Calculated properties

## MgTi intermetallic in Cmme
r²SCAN results
volume: 19.4 Å3/atom

## ordered Hg0.5Cd0.5S0.5Te0.5 in R3m
r²SCAN0 results
calculated E_g: 0.67 eV

## strontium trisulfide (SrS3) in Pc
r²SCAN results
volume: 25.2 Å3/atom

## Ag2CdGeS4 in I-4, +1.5% isotropic strain within the (001) plane
HSE06 results
frequency of the lowest Γ-point optical mode (negative values denote imaginary frequencies): 33.48 1/cm

## potassium platinum carbide (K2PtC2) in P-3m1
HSE06 results
calculated smallest direct gap: 1.700 eV

## Ga2AlP2As in I-4m2
r²SCAN results
remark: doubtful
average electron effective mass: 0.36 m_0

## InGeTe2 in R-3m, -0.5% uniaxial strain along [1-100]
vdW-DF3-opt1 results
density of electronic states g(E) within roughly 0.2 eV on either side of the Fermi level: 0.429 states/eV per atom
average v_F: 7.264 10⁵ m/s

## TaMo2N in C2/m
r²SCAN results
E_form: -0.42 eV per atom

## Ta2V3C2N3 in P-6m2
r²SCAN results
room-temperature resistivity: 57.4 uOhm cm

## ordered In0.75Ga0.25P0.75Sb0.25 in R3m, -1.5% uniaxial strain parallel to [1-100]
PBE0 results
calculated smallest direct gap: 1.303 eV
E_strained − E_unstrained: 1.813 meV/atom
uniaxial stress (tension positive): -1.458 GPa

## HfFeIrIn in F-43m, +2.4% biaxial strain in the (110) plane
PBEsol results
frequency of the lowest Γ-point optical mode (negative values denote imaginary frequencies): 145.6 1/cm

## Mn5Si in Cmmm, at 6 GPa
PET-OMat-S (machine-learned potential) results
frequency of the lowest Γ-point optical mode (negative values denote imaginary frequencies): 157.6 1/cm

## ordered Rb0.5K0.5Sr0.25Ca0.75Sb in Fmm2
r²SCAN results
avg. distance from Sr to its 4 NNs: 3.260 Å

## In3Al3P5Sb in Cm
PET-OMat-S (machine-learned potential) results
elastic-constant Debye temperature T_D: 329.8 K

## V4Mn5Os intermetallic in Cmmm
PET-OMat-S (machine-learned potential) results
volume: 12.2 Å3/atom

## sodium magnesium phosphide (NaMgP) in R-3m, constrained to the NaMgAs lattice
PBEsol+D3(BJ) results
calculated E_g: 1.27 eV

## Zr6GaSi in Pm-3, on the lattice of Nb6GaSi
PBEsol results
avg. NN distance r_NN: 2.615 Å
⟨d_NN⟩ (Zr site, 14-fold coordination): 2.959 Å

## AISe (AgInSe2) in R3m
PBEsol+D3 results
density of electronic states g(E) within roughly 0.2 eV on either side of the Fermi level: 0.181 states/eV per atom
average v_F: 2.841 10⁵ m/s

## rubidium thallium sulfide (RbTlS) in P3m1
r²SCAN results
remark: without LO-TO splitting
maximum zone-center phonon frequency (no LO-TO splitting): 210 1/cm

## ordered NbGe0.75Sn0.25 in Pm
PET-OMAD-S (machine-learned potential) results
E_form: -0.02 eV per atom

## barium tungsten sulfide (BaWS4) in I41/a
vdW-DF3-opt1 results
E_form: -1.17 eV per atom

## Ag2HgSnS3Se in Cm
r²SCAN results
shortest Sn–neighbor distance in the first coordination shell: 2.423 Å
distance from tin to the furthest atom in its first coordination sphere: 2.553 Å

## zinc indium titanium oxide (ZnIn2TiO6) in R3, -4.5% axial strain along [0001] at fixed cross-section
PBEsol results
total (electronic + ionic) dielectric constant: 19.5

## V2Al3 intermetallic in C2/m
TASK results
calculated E_g: 0.00 eV